DFT results

Task: estimate the optB88-vdW result for the platinum telluride Pt<sub>7</sub>Te in Fm-3m.
Answer: N(E) within ~0.2 eV of E<sub>F</sub> 1.481 states/eV per atom

Q: What does r2SCAN meta-GGA give for gray tin (Sn) (shear strain of +2.25% between the [110] and [001] directions)?
A: The N(E) within ~0.2 eV of E<sub>F</sub> is 0.036 states/eV per atom, the strain energy is 1.745 meV/atom and the shear stress component is 0.682 GPa.